Relaxed structures from a DFT study of an adatom of In on free-standing monolayer PdSe2 (pentagonal)

They can include metastable forms and reference structures, such as a clean host or a free molecule. Learned potentials proposed many of the starting structures, and made any amorphous part.

A slab (InPd24Se48, charge -2, net moment 1 μB), relaxed in r2SCAN+rVV10:
73
Lattice="16.9274 11.692 0 -16.9274 11.692 0 0 0 18" pbc="T T F"
Se 2.762 4.293 7.524
Se -1.247 7.222 7.542
Se 4.411 7.263 7.494
Se -12.537 13.078 7.468
Se -6.827 13.077 7.493
Se -8.434 16.043 7.457
Se -2.864 4.294 7.626
Se 10.119 7.279 7.611
Se -14.056 10.117 7.605
Se -2.85 10.161 7.588
Se 2.808 10.194 7.594
Se -1.233 1.369 7.7
Se -8.529 10.101 7.713
Se 8.504 10.208 7.674
Se -1.208 13.088 7.66
Se -6.932 7.221 7.783
Se 10.075 13.096 7.803
Se 4.39 13.153 7.806
Se -2.762 16.054 7.794
Se 8.412 16.028 7.857
Se 14.354 10.166 8.01
Se 2.754 16.069 8.084
Pd 5.009 3.627 8.204
Se -1.116 18.896 8.222
Se 4.158 19.003 8.247
Pd -0.639 3.621 8.339
Pd 2.204 6.541 8.268
Pd 7.869 6.562 8.256
Pd -0.633 9.443 8.318
Pd 5.023 9.47 8.324
Pd -9.057 12.406 8.255
Pd -6.255 15.313 8.292
Pd -3.443 6.539 8.376
Pd -6.28 9.465 8.421
Pd -14.683 12.366 8.396
Pd -3.44 12.386 8.358
Pd 10.712 9.484 8.459
Pd 2.187 12.367 8.495
Pd 7.848 12.396 8.512
Pd 10.661 15.325 8.539
Pd -9.132 6.565 8.636
Pd 13.535 12.393 8.569
Pd -3.423 18.233 8.618
Pd -11.927 9.526 8.689
Pd -0.633 15.245 8.65
Pd 4.995 15.33 8.693
Se -9.692 14.644 8.929
Se 5.642 5.851 8.969
Se 1.572 2.912 9.091
Se 0.002 5.848 9.052
Se 1.588 8.748 9.054
Se -4.043 8.782 9.128
Se 7.234 8.752 9.077
Se -5.671 11.716 9.079
Se -11.269 11.831 9.077
Se -4.085 14.595 9.148
Se -5.697 17.523 9.146
Pd -0.512 21.083 9.133
Se -4.02 2.949 9.221
Se -5.618 5.858 9.249
Se -0.047 11.636 9.155
Se 5.625 11.657 9.203
Pd 2.075 18.131 9.209
Se 11.311 11.683 9.296
Se -4.035 20.475 9.327
Se -9.685 8.821 9.397
Se 1.564 14.507 9.437
Se 7.235 14.597 9.356
Se 5.624 17.547 9.495
Se -16.657 11.636 9.699
Se -0.148 17.342 9.763
In -14.044 10.47 10.543
Se 1.209 20.016 10.525

A slab (InPd24Se48, charge -2, net moment 1 μB), relaxed in r2SCAN+rVV10:
73
Lattice="16.9274 11.692 0 -16.9274 11.692 0 0 0 18" pbc="T T F"
Se -1.423 1.473 6.951
Se -2.916 4.346 7.119
Se -1.242 7.273 7.183
Se -2.863 10.213 7.316
Se 4.404 7.218 7.44
Se -6.915 7.256 7.444
Se 2.82 10.16 7.411
Se -1.214 13.123 7.446
Se 2.765 4.246 7.463
Se 10.078 7.267 7.527
Se -8.53 10.16 7.519
Se 8.474 10.165 7.505
Se -6.881 13.112 7.478
Se 10.069 13.068 7.506
Se -8.48 16.015 7.485
Se 8.406 16.006 7.507
Se -12.598 13.045 7.585
Se 4.417 13.092 7.563
Se 2.809 15.979 7.636
Se -2.79 16.06 7.561
Se 14.33 10.244 7.673
Se -14.172 10.075 7.8
Se 4.395 18.901 7.767
Se -1.144 18.985 7.789
Pd -0.723 3.626 7.864
Pd -3.447 6.568 7.975
Pd -0.651 9.474 8.04
Pd 2.161 6.513 8.108
Pd 7.847 6.546 8.245
Pd 5.017 9.444 8.213
Pd -6.271 9.485 8.175
Pd -3.438 12.416 8.167
Pd 13.504 12.454 8.158
Pd -6.253 15.333 8.243
Pd 10.662 15.327 8.154
Pd 4.976 3.597 8.269
Pd -9.078 6.534 8.327
Pd 10.707 9.502 8.263
Pd -9.087 12.403 8.267
Pd 2.193 12.358 8.253
Pd 7.859 12.378 8.283
Pd -0.606 15.302 8.348
Pd -3.406 18.276 8.347
Pd 5.034 15.289 8.379
Pd -11.901 9.442 8.462
Pd -14.785 12.349 8.452
Pd 2.207 18.156 8.55
Se -0.107 5.832 8.72
Pd -0.538 21.167 8.731
Se -3.995 3.018 8.782
Se 1.532 8.734 8.83
Se -4.029 8.784 8.828
Se 1.359 2.907 8.885
Se -5.598 5.853 8.859
Se -5.637 11.698 8.941
Se -0.052 11.653 8.926
Se 5.611 5.84 8.961
Se 7.232 8.77 8.995
Se 5.642 11.654 9.021
Se 11.334 11.73 9.034
Se -9.705 14.638 9.004
Se -4.046 14.622 8.997
Se -5.643 17.558 9.031
Se -4.011 20.528 9.037
Se -9.643 8.779 9.116
Se -11.285 11.717 9.085
Se 1.593 14.548 9.095
Se 7.273 14.6 9.069
Se 5.683 17.495 9.187
Se -0.048 17.471 9.284
Se 1.646 20.372 9.396
Se -16.819 11.63 9.733
In -14.427 11.128 11.049

A slab (InPd24Se48, charge -2, net moment 3 μB), relaxed in r2SCAN+rVV10:
73
Lattice="16.9274 11.692 0 -16.9274 11.692 0 0 0 18" pbc="T T F"
Se -12.583 13.098 7.324
Se -8.402 16.062 7.344
Se 2.726 4.313 7.427
Se 4.388 7.291 7.447
Se -14.116 10.12 7.392
Se -6.809 13.078 7.425
Se -1.248 7.228 7.526
Se -1.204 1.37 7.635
Se -2.86 4.3 7.597
Se 10.135 7.294 7.579
Se -8.518 10.097 7.626
Se -2.841 10.169 7.587
Se 2.795 10.229 7.637
Se 8.507 10.221 7.683
Se -1.19 13.094 7.725
Se -6.939 7.197 7.765
Se 10.079 13.099 7.834
Se -2.748 16.031 7.841
Se 14.378 10.142 7.998
Se 4.379 13.178 7.951
Se 8.414 16.016 7.951
Pd 4.982 3.635 8.056
Pd -9.057 12.416 8.126
Pd 2.195 6.545 8.229
Pd 7.877 6.565 8.178
Pd -6.246 15.315 8.235
Pd -0.63 3.621 8.297
Pd -0.635 9.438 8.334
Pd 5.017 9.474 8.332
Pd -14.723 12.367 8.287
Se 2.737 16.08 8.301
Se -1.093 18.869 8.315
Pd -3.442 6.54 8.359
Pd -6.278 9.464 8.37
Pd 10.724 9.497 8.444
Pd -3.44 12.387 8.368
Pd 13.577 12.385 8.543
Se 4.133 18.95 8.453
Pd -11.959 9.534 8.591
Pd 2.177 12.369 8.608
Pd 7.858 12.393 8.568
Pd 10.682 15.319 8.567
Pd -3.412 18.223 8.641
Pd -9.127 6.572 8.675
Se -9.712 14.653 8.767
Pd -0.645 15.229 8.766
Se 5.64 5.839 8.854
Se -11.286 11.865 8.91
Pd 5 15.333 8.867
Se 1.591 2.926 9.026
Se -0.005 5.848 9.03
Se 7.238 8.735 9.047
Se -5.687 11.714 9.03
Se 1.587 8.742 9.063
Se -4.046 8.778 9.108
Se -5.704 17.52 9.112
Se -3.985 2.942 9.199
Se -5.615 5.867 9.247
Se -0.065 11.616 9.224
Se -4.108 14.585 9.163
Pd -0.525 21.077 9.176
Se -9.696 8.863 9.311
Se 5.643 11.638 9.267
Se 11.349 11.687 9.292
Se -4.03 20.47 9.314
Pd 2.046 18.126 9.438
Se 7.249 14.579 9.458
Se 1.529 14.482 9.602
Se -16.67 11.649 9.699
Se 5.673 17.546 9.657
Se -0.215 17.315 9.913
In -14.123 10.319 10.116
Se 1.157 20.066 10.676

A slab (InPd24Se48, charge -2, net moment 1 μB), relaxed in r2SCAN+rVV10:
73
Lattice="16.9274 11.692 0 -16.9274 11.692 0 0 0 18" pbc="T T F"
Se -6.878 7.281 7.408
Se 8.413 15.981 7.408
Se -8.506 10.196 7.481
Se -2.806 4.332 7.593
Se -2.801 10.19 7.592
Se -6.87 13.143 7.615
Se 4.388 13.053 7.614
Se 2.759 15.995 7.647
Se -1.275 1.423 7.652
Se -1.171 7.234 7.694
Se 2.786 10.117 7.693
Se 10.103 13.029 7.689
Se -1.2 13.128 7.683
Se -8.476 16.036 7.728
Se 4.321 18.955 7.671
Se 4.367 7.198 7.787
Se 8.495 10.124 7.756
Se -12.673 13.061 7.821
Se 2.715 4.262 7.913
Se 10.095 7.268 7.877
Se -2.788 16.096 7.851
Se -14.237 10.114 8.052
Se -1.154 19.028 8.147
Pd -9.082 6.536 8.174
Pd -6.278 9.494 8.223
Pd 10.629 15.333 8.234
Pd -3.435 6.566 8.307
Se 14.346 10.247 8.282
Pd -9.089 12.396 8.339
Pd 5.006 15.297 8.305
Pd -0.623 9.481 8.441
Pd -3.427 12.406 8.38
Pd 2.194 12.365 8.422
Pd 7.852 12.378 8.389
Pd -0.669 3.631 8.541
Pd 4.971 3.591 8.538
Pd 7.847 6.548 8.537
Pd 5.006 9.448 8.464
Pd -11.924 9.453 8.455
Pd -6.25 15.329 8.477
Pd 2.16 6.533 8.59
Pd 10.706 9.5 8.629
Pd -0.59 15.316 8.561
Pd 2.211 18.181 8.605
Pd 13.495 12.467 8.684
Pd -3.4 18.276 8.729
Se -5.689 5.884 8.928
Pd -14.75 12.344 8.911
Se -9.65 8.756 8.993
Se -4.085 8.796 9.039
Se 7.249 14.649 9.007
Se 5.666 17.52 9.026
Se -4.126 3.066 9.125
Se -5.659 11.689 9.058
Se 5.622 11.701 9.143
Se -11.279 11.677 9.178
Se -0.028 11.705 9.205
Se -9.702 14.595 9.18
Se -4.045 14.604 9.231
Se 1.645 14.582 9.21
Pd -0.459 21.117 9.214
Se 5.622 5.82 9.267
Se -0.081 5.868 9.335
Se 1.569 8.789 9.26
Se 7.219 8.785 9.26
Se 11.25 11.758 9.371
Se -5.642 17.522 9.353
Se 1.5 2.916 9.491
Se 0.044 17.461 9.491
Se -4.053 20.493 9.52
Se 1.776 20.312 9.675
Se -16.45 11.363 10.424
In -1.473 1.601 10.592

A slab (InPd24Se48, charge +1), relaxed in HSE06:
73
Lattice="17.0428 11.6918 0 -17.0428 11.6918 0 0 0 17" pbc="T T F"
Se 2.85 4.334 6.939
Se -6.936 7.247 6.893
Se 10.122 7.232 6.946
Se 8.509 10.144 6.925
Se -14.208 10.159 6.949
Se -8.527 10.164 6.909
Se 2.833 10.155 6.947
Se -12.59 13.067 6.94
Se -6.921 13.082 6.922
Se 4.43 13.078 6.925
Se 10.107 13.084 6.909
Se -8.524 16.006 6.926
Se 2.826 15.999 6.933
Se 8.497 15.999 6.903
Se 4.436 18.922 6.919
Se -1.225 1.381 6.95
Se -2.822 4.33 6.983
Se -1.247 7.233 7.002
Se 4.433 7.236 6.952
Se 14.184 10.13 6.971
Se -2.832 10.154 6.962
Se -1.243 13.078 6.955
Se -2.846 16 6.956
Se -1.236 18.914 6.969
Pd -9.152 6.544 7.638
Pd -0.604 3.621 7.741
Pd 5.065 3.618 7.668
Pd -3.478 6.548 7.71
Pd 7.9 6.544 7.675
Pd 2.223 6.553 7.713
Pd -11.985 9.462 7.665
Pd -6.311 9.471 7.654
Pd -0.616 9.467 7.722
Pd 5.057 9.468 7.68
Pd 10.73 9.464 7.681
Pd -14.801 12.393 7.704
Pd -9.141 12.391 7.663
Pd -3.466 12.387 7.689
Pd 2.216 12.388 7.682
Pd 7.893 12.383 7.653
Pd 13.58 12.381 7.679
Pd -6.306 15.31 7.672
Pd -0.624 15.309 7.696
Pd 5.051 15.312 7.66
Pd 10.703 15.324 7.659
Pd -3.464 18.23 7.703
Pd 2.221 18.23 7.679
Pd -0.63 21.14 7.713
Se -4.13 2.927 8.382
Se 1.657 2.947 8.439
Se 5.684 5.847 8.414
Se -5.73 5.875 8.396
Se -9.761 8.774 8.384
Se -4.099 8.783 8.424
Se 7.279 8.777 8.418
Se -17.022 11.68 8.418
Se -11.353 11.689 8.417
Se -5.696 11.701 8.409
Se -0.003 11.705 8.438
Se 5.676 11.703 8.402
Se 11.343 11.706 8.398
Se -9.757 14.623 8.405
Se -4.09 14.617 8.425
Se 1.602 14.621 8.423
Se 7.271 14.618 8.391
Se -5.689 17.538 8.425
Se 0.007 17.535 8.441
Se 5.676 17.545 8.395
Se -4.105 20.456 8.45
Se 1.604 20.458 8.428
Se 0.006 5.866 8.483
Se 1.616 8.791 8.455
In -1.61 2.231 10.107

A slab (InPd24Se48, net moment 1 μB), relaxed in HSE06:
73
Lattice="17.0428 11.6918 0 -17.0428 11.6918 0 0 0 17" pbc="T T F"
Se -6.933 7.251 6.891
Se -8.531 10.17 6.935
Se 8.489 15.986 6.916
Se -2.831 4.326 7.015
Se -1.228 7.233 7.05
Se 2.842 10.137 7.038
Se -2.826 10.166 7.001
Se 10.13 13.046 7.032
Se -6.917 13.101 6.992
Se -1.235 13.089 7.044
Se 4.439 13.06 7.014
Se 2.829 15.981 7.013
Se 4.42 18.923 7.015
Se -1.269 1.404 7.074
Se 2.815 4.297 7.11
Se 4.433 7.218 7.073
Se 10.139 7.239 7.125
Se 8.535 10.133 7.083
Se -12.638 13.065 7.055
Se -8.516 16.014 7.053
Se -2.826 16.03 7.122
Se -14.237 10.131 7.172
Se -1.22 18.946 7.229
Se 14.294 10.176 7.327
Pd -9.143 6.538 7.65
Pd -3.472 6.554 7.723
Pd -6.31 9.475 7.664
Pd -9.139 12.389 7.716
Pd 5.059 15.299 7.725
Pd 10.702 15.322 7.677
Pd -0.64 3.636 7.824
Pd 5.05 3.603 7.794
Pd 2.214 6.541 7.827
Pd 7.904 6.541 7.821
Pd -11.977 9.452 7.762
Pd -0.619 9.469 7.774
Pd 5.061 9.454 7.793
Pd -3.46 12.39 7.753
Pd 2.224 12.372 7.767
Pd 7.902 12.377 7.761
Pd -6.3 15.313 7.794
Pd -0.609 15.301 7.83
Pd 2.238 18.199 7.824
Pd 10.748 9.469 7.875
Pd 13.577 12.42 7.906
Pd -3.45 18.239 7.918
Pd -14.797 12.362 7.954
Pd -0.558 21.109 8.112
Se -5.722 5.873 8.386
Se -9.735 8.764 8.416
Se -4.104 8.785 8.442
Se -5.693 11.69 8.448
Se 7.287 14.627 8.444
Se 5.701 17.533 8.442
Se -4.147 2.994 8.469
Se 5.681 5.833 8.536
Se 1.599 8.782 8.533
Se -11.343 11.685 8.485
Se 0.001 11.697 8.511
Se 5.681 11.696 8.502
Se -9.762 14.604 8.495
Se -4.087 14.604 8.535
Se 1.624 14.6 8.515
Se 1.587 2.926 8.607
Se -0.012 5.875 8.568
Se 7.274 8.77 8.557
Se 11.331 11.722 8.6
Se -5.686 17.527 8.595
Se 0.037 17.5 8.623
Se 1.687 20.388 8.697
Se -4.099 20.461 8.682
Se 0.225 23.22 9.021
In -1.566 1.861 10.109

A slab (InPd24Se48, net moment 1 μB), relaxed in HSE06:
73
Lattice="17.0428 11.6918 0 -17.0428 11.6918 0 0 0 17" pbc="T T F"
Se -2.82 4.379 6.929
Se 10.096 13.071 6.915
Se 8.477 16.017 6.929
Se -1.21 1.323 7.008
Se -6.943 7.265 6.968
Se 8.503 10.14 7.001
Se -8.535 10.175 7.034
Se 4.43 13.08 6.999
Se 2.824 16.007 7.013
Se 4.43 18.937 7.021
Se -1.213 7.248 7.128
Se 4.431 7.223 7.105
Se 10.115 7.225 7.054
Se 14.211 10.12 7.054
Se -14.207 10.168 7.079
Se -2.848 10.166 7.065
Se 2.836 10.158 7.052
Se -6.926 13.088 7.07
Se -1.251 13.087 7.059
Se -8.533 16.001 7.09
Se -2.853 16.002 7.076
Se -1.241 18.906 7.07
Se -12.604 13.092 7.15
Se 2.817 4.303 7.259
Pd 10.695 15.319 7.631
Pd -9.156 6.55 7.712
Pd -3.479 6.561 7.75
Pd 7.891 12.388 7.7
Pd 13.58 12.366 7.692
Pd 5.05 15.314 7.726
Pd 7.899 6.547 7.814
Pd -11.983 9.464 7.79
Pd -6.315 9.476 7.764
Pd -0.632 9.496 7.817
Pd 5.058 9.471 7.787
Pd 10.726 9.469 7.752
Pd -9.141 12.393 7.818
Pd -3.47 12.394 7.806
Pd 2.219 12.399 7.768
Pd -6.307 15.316 7.815
Pd -0.626 15.314 7.796
Pd -3.469 18.231 7.811
Pd 2.221 18.232 7.778
Pd -0.619 21.121 7.828
Pd -0.578 3.634 7.89
Pd 5.069 3.629 7.897
Pd 2.223 6.572 7.913
Pd -14.799 12.38 7.909
Se -4.118 2.948 8.298
Se -5.719 5.848 8.412
Se 11.339 11.724 8.426
Se 7.279 14.625 8.429
Se -9.758 8.768 8.498
Se -4.103 8.78 8.521
Se 7.283 8.79 8.52
Se -5.69 11.695 8.536
Se 0.002 11.726 8.538
Se 5.681 11.715 8.48
Se 1.605 14.628 8.505
Se -5.691 17.55 8.545
Se 0.008 17.534 8.541
Se 5.678 17.541 8.472
Se -4.11 20.466 8.529
Se 1.611 20.451 8.545
Se -0.008 23.354 8.54
Se 5.69 5.872 8.593
Se 1.593 8.815 8.564
Se -11.347 11.68 8.575
Se -9.743 14.62 8.588
Se -4.089 14.622 8.554
Se 0.002 5.956 8.697
Se 1.687 2.886 8.788
In -1.599 2.351 10.085

A slab (InPd24Se48, charge -1), relaxed in HSE06:
73
Lattice="17.0428 11.6918 0 -17.0428 11.6918 0 0 0 17" pbc="T T F"
Se -6.955 7.278 6.927
Se 8.46 16.004 6.949
Se -2.845 4.34 7.035
Se -8.562 10.193 7.012
Se -2.836 10.197 7.044
Se -1.345 1.435 7.11
Se -1.22 7.244 7.108
Se 2.823 10.139 7.126
Se 10.127 13.045 7.126
Se -6.941 13.135 7.065
Se -1.239 13.127 7.123
Se 4.419 13.076 7.098
Se 2.811 16.004 7.132
Se 4.404 7.212 7.196
Se 10.133 7.269 7.235
Se 8.537 10.149 7.185
Se -12.713 13.072 7.245
Se -8.534 16.038 7.161
Se 4.384 18.958 7.191
Se 2.758 4.264 7.327
Se -2.811 16.093 7.257
Se -14.278 10.116 7.496
Se -1.199 19.031 7.525
Pd -9.153 6.553 7.713
Pd -3.476 6.574 7.741
Pd -6.329 9.5 7.704
Se 14.416 10.254 7.654
Pd 10.684 15.343 7.702
Pd -0.64 9.487 7.832
Pd -9.156 12.41 7.809
Pd -3.468 12.419 7.804
Pd 7.888 12.393 7.836
Pd 5.047 15.311 7.812
Pd -0.692 3.648 7.914
Pd 7.892 6.561 7.927
Pd 5.042 9.46 7.881
Pd 2.208 12.379 7.851
Pd -6.31 15.341 7.879
Pd 5.017 3.608 7.957
Pd 2.184 6.54 7.962
Pd -11.982 9.466 7.951
Pd 10.75 9.5 7.994
Pd 13.535 12.467 8.049
Pd -0.612 15.323 7.96
Pd 2.232 18.198 8.034
Pd -3.447 18.286 8.09
Pd -14.813 12.348 8.294
Se -5.721 5.886 8.392
Se -4.169 3.054 8.521
Se -9.719 8.774 8.517
Se -4.121 8.807 8.468
Se -5.699 11.709 8.492
Se 7.284 14.648 8.5
Se 5.71 17.535 8.543
Se 1.563 8.793 8.617
Se 7.258 8.79 8.65
Se -11.345 11.711 8.628
Se -0.02 11.711 8.582
Se 5.668 11.706 8.575
Se -9.774 14.617 8.601
Se -4.097 14.626 8.608
Se 1.621 14.598 8.621
Pd -0.481 21.128 8.568
Se 5.671 5.847 8.657
Se -0.054 5.888 8.669
Se 11.295 11.751 8.748
Se -5.698 17.55 8.7
Se 1.494 2.921 8.837
Se 0.035 17.489 8.832
Se -4.108 20.504 8.85
Se 1.748 20.34 9.056
Se -16.529 11.363 9.748
In -1.499 1.548 10.073

A slab (InPd24Se48, charge -1), relaxed in HSE06:
73
Lattice="17.0428 11.6918 0 -17.0428 11.6918 0 0 0 17" pbc="T T F"
Se -6.942 7.269 6.923
Se 8.473 15.997 6.937
Se -2.836 4.335 7.04
Se -8.55 10.184 6.999
Se -2.828 10.186 7.041
Se -6.932 13.125 7.05
Se -1.331 1.428 7.118
Se -1.212 7.235 7.113
Se 2.83 10.13 7.114
Se 10.137 13.04 7.114
Se -1.231 13.117 7.109
Se 4.427 13.067 7.077
Se -8.527 16.029 7.141
Se 2.819 15.996 7.108
Se 4.41 7.204 7.183
Se 10.141 7.261 7.211
Se 8.545 10.142 7.162
Se -12.707 13.065 7.228
Se -2.803 16.085 7.234
Se 4.393 18.952 7.171
Se 2.764 4.257 7.321
Se -14.271 10.11 7.477
Se -1.191 19.026 7.503
Se 14.423 10.248 7.642
Pd -9.144 6.546 7.699
Pd -3.469 6.567 7.747
Pd -6.319 9.492 7.698
Pd 10.694 15.336 7.698
Pd -0.631 9.48 7.832
Pd -9.148 12.402 7.793
Pd -3.46 12.411 7.793
Pd 2.217 12.372 7.834
Pd 7.897 12.386 7.817
Pd 5.055 15.303 7.789
Pd -0.682 3.643 7.917
Pd 5.025 3.6 7.942
Pd 7.9 6.553 7.905
Pd -11.975 9.459 7.933
Pd 5.05 9.452 7.864
Pd -6.302 15.333 7.859
Pd -0.604 15.315 7.938
Pd 2.193 6.533 7.96
Pd 10.758 9.491 7.973
Pd 13.543 12.459 8.044
Pd 2.241 18.19 8.011
Pd -3.439 18.277 8.067
Pd -14.805 12.34 8.28
Se -5.714 5.879 8.395
Se -4.161 3.045 8.522
Se -9.713 8.766 8.501
Se -4.113 8.801 8.47
Se -5.691 11.703 8.482
Se 7.291 14.64 8.481
Se 5.717 17.526 8.523
Se 5.682 5.839 8.64
Se 1.574 8.787 8.613
Se 7.268 8.782 8.628
Se -11.338 11.704 8.611
Se -0.01 11.706 8.572
Se 5.676 11.699 8.555
Se -9.765 14.609 8.584
Se -4.088 14.62 8.588
Se 1.63 14.593 8.6
Pd -0.471 21.12 8.552
Se -0.043 5.881 8.673
Se 11.302 11.74 8.732
Se -5.69 17.542 8.676
Se 1.504 2.912 8.832
Se 0.043 17.482 8.808
Se -4.102 20.493 8.83
Se 1.757 20.33 9.037
Se -16.514 11.351 9.738
In -1.494 1.523 10.077

A slab (InPd24Se48, charge +1), relaxed in rev-vdW-DF2:
73
Lattice="17.0348 11.7633 0 -17.0348 11.7633 0 0 0 18" pbc="T T F"
Se -1.221 1.406 7.433
Se -6.926 7.311 7.382
Se -14.206 10.232 7.42
Se -8.525 10.245 7.409
Se -12.571 13.169 7.43
Se 10.101 13.161 7.408
Se 8.469 16.109 7.383
Se 4.436 19.043 7.407
Se -2.822 4.378 7.489
Se 2.841 4.38 7.461
Se 4.436 7.298 7.507
Se 10.126 7.287 7.507
Se -2.831 10.231 7.526
Se 2.82 10.226 7.519
Se 8.495 10.211 7.474
Se 14.166 10.205 7.496
Se -6.902 13.18 7.465
Se -1.235 13.167 7.535
Se 4.428 13.162 7.473
Se -8.52 16.12 7.473
Se -2.853 16.105 7.525
Se 2.81 16.099 7.465
Se -1.238 19.031 7.501
Se -1.231 7.295 7.559
Pd 5.061 3.647 8.221
Pd -9.149 6.592 8.156
Pd -11.981 9.523 8.176
Pd -6.311 9.534 8.202
Pd -14.79 12.474 8.216
Pd -9.137 12.474 8.209
Pd 7.889 12.465 8.214
Pd 13.577 12.471 8.231
Pd 5.046 15.41 8.214
Pd 10.685 15.421 8.162
Pd 2.22 18.347 8.222
Pd -0.629 21.273 8.246
Pd -0.606 3.641 8.305
Pd -3.478 6.593 8.264
Pd 2.22 6.596 8.297
Pd 7.895 6.59 8.263
Pd -0.614 9.53 8.33
Pd 5.054 9.533 8.276
Pd 10.727 9.532 8.261
Pd -3.467 12.467 8.291
Pd 2.213 12.468 8.285
Pd -6.302 15.412 8.265
Pd -0.623 15.41 8.294
Pd -3.464 18.348 8.292
Se -4.146 2.958 8.936
Se -5.747 5.905 8.945
Se -9.753 8.828 8.939
Se 1.673 2.953 9.014
Se 5.673 5.877 9.025
Se -4.105 8.828 9.028
Se 7.283 8.829 9.042
Se -17.013 11.749 8.957
Se -11.359 11.756 8.97
Se -5.709 11.764 9.018
Se 5.672 11.78 9.02
Se 11.33 11.79 8.988
Se -9.752 14.706 8.998
Se 1.613 14.715 9.047
Se 7.279 14.716 8.964
Se 0.008 17.651 9.045
Se 5.668 17.658 8.956
Se 1.618 20.591 8.98
Se 0.002 5.892 9.1
Se 1.624 8.837 9.094
Se -0.007 11.776 9.086
Se -4.086 14.704 9.062
Se -5.693 17.647 9.057
Se -4.091 20.589 9.056
In -1.62 2.227 10.618

A slab (InPd24Se48, net moment 1 μB), relaxed in rev-vdW-DF2:
73
Lattice="17.0348 11.7633 0 -17.0348 11.7633 0 0 0 18" pbc="T T F"
Se -6.931 7.319 7.367
Se -8.541 10.253 7.417
Se 8.465 16.104 7.37
Se -2.829 4.37 7.52
Se -2.832 10.239 7.516
Se 10.128 13.14 7.492
Se -6.914 13.199 7.48
Se -1.234 13.182 7.544
Se 4.428 13.153 7.492
Se -8.528 16.131 7.539
Se 2.807 16.094 7.489
Se 4.41 19.061 7.479
Se -1.24 1.423 7.586
Se 2.791 4.342 7.637
Se -1.218 7.288 7.589
Se 4.418 7.277 7.587
Se 10.134 7.302 7.603
Se -14.251 10.213 7.649
Se 2.818 10.209 7.551
Se 8.519 10.21 7.556
Se -12.642 13.167 7.556
Se -2.836 16.146 7.605
Se -1.217 19.083 7.716
Se 14.288 10.261 7.817
Pd -9.148 6.59 8.149
Pd -6.318 9.544 8.187
Pd -9.142 12.476 8.237
Pd 5.046 15.402 8.224
Pd 10.68 15.426 8.169
Pd 5.038 3.637 8.333
Pd -3.478 6.601 8.265
Pd 7.894 6.594 8.339
Pd -11.981 9.522 8.271
Pd -0.625 9.536 8.338
Pd 5.05 9.523 8.321
Pd -3.466 12.474 8.284
Pd 2.213 12.458 8.298
Pd 7.893 12.465 8.259
Pd -6.305 15.419 8.309
Pd 2.23 18.322 8.333
Pd -0.643 3.662 8.396
Pd 2.202 6.59 8.398
Pd 10.741 9.541 8.38
Pd 13.578 12.512 8.444
Pd -0.616 15.406 8.35
Pd -3.455 18.364 8.428
Pd -14.803 12.451 8.484
Pd -0.563 21.251 8.637
Se -5.745 5.911 8.928
Se -4.168 3.026 9.019
Se -9.735 8.82 8.958
Se -4.114 8.841 9.014
Se -11.35 11.758 9.04
Se -5.708 11.767 9.007
Se 5.669 11.777 9.045
Se 7.284 14.724 8.969
Se 5.682 17.645 8.969
Se 5.672 5.873 9.105
Se 1.599 8.844 9.133
Se 7.274 8.832 9.105
Se -0.013 11.779 9.09
Se 11.314 11.802 9.139
Se -9.756 14.697 9.052
Se -4.087 14.699 9.085
Se 1.626 14.698 9.069
Se -5.696 17.641 9.14
Se 1.594 2.942 9.205
Se -0.028 5.91 9.186
Se 0.027 17.612 9.174
Se 1.694 20.517 9.246
Se -4.1 20.591 9.226
Se 0.217 23.361 9.593
In -1.625 1.896 10.633

A slab (InPd24Se48, charge -1), relaxed in rev-vdW-DF2:
73
Lattice="17.0348 11.7633 0 -17.0348 11.7633 0 0 0 18" pbc="T T F"
Se -6.941 7.319 7.429
Se -2.831 4.361 7.532
Se -8.559 10.255 7.513
Se 8.451 16.096 7.451
Se -1.32 1.436 7.559
Se -1.198 7.282 7.637
Se -2.825 10.251 7.574
Se 4.426 13.147 7.636
Se 10.141 13.117 7.639
Se -6.925 13.212 7.58
Se 4.408 7.257 7.732
Se 2.819 10.193 7.68
Se 8.539 10.206 7.715
Se -12.709 13.147 7.745
Se -1.218 13.199 7.666
Se -8.527 16.135 7.678
Se 2.802 16.094 7.668
Se 4.381 19.069 7.688
Se 2.758 4.295 7.832
Se 10.145 7.31 7.762
Se -2.801 16.182 7.78
Se -14.289 10.174 7.982
Se -1.174 19.137 8.042
Se 14.435 10.313 8.144
Pd -9.145 6.583 8.244
Pd -6.321 9.546 8.244
Pd 10.683 15.425 8.233
Pd -3.467 6.601 8.285
Pd -9.148 12.474 8.347
Pd -0.63 9.53 8.413
Pd 2.213 12.441 8.435
Pd -3.458 12.479 8.364
Pd 7.897 12.459 8.395
Pd -6.3 15.423 8.431
Pd 5.049 15.394 8.367
Pd -0.675 3.646 8.457
Pd 5.02 3.619 8.495
Pd 2.187 6.568 8.532
Pd 7.896 6.591 8.483
Pd -11.979 9.515 8.475
Pd 5.048 9.508 8.456
Pd 10.763 9.549 8.547
Pd -0.602 15.403 8.533
Pd 13.562 12.532 8.598
Pd 2.238 18.3 8.592
Pd -3.433 18.381 8.636
Pd -14.816 12.423 8.807
Se -5.721 5.906 8.961
Se -4.155 3.063 9.087
Se -9.71 8.812 9.076
Se -4.113 8.837 9.051
Se -5.7 11.759 9.072
Se 7.299 14.726 9.081
Se 5.707 17.631 9.113
Pd -0.478 21.248 9.097
Se 5.671 5.859 9.242
Se 1.575 8.824 9.24
Se 7.271 8.825 9.248
Se -11.346 11.763 9.194
Se -0.021 11.762 9.199
Se 5.673 11.764 9.177
Se -9.761 14.686 9.176
Se -4.084 14.693 9.196
Se 1.637 14.67 9.235
Se -0.061 5.888 9.265
Se 11.316 11.809 9.325
Se -5.689 17.638 9.287
Se 1.51 2.926 9.407
Se 0.039 17.58 9.433
Se -4.083 20.612 9.415
Se 1.763 20.458 9.633
Se -16.533 11.433 10.293
In -1.504 1.61 10.571
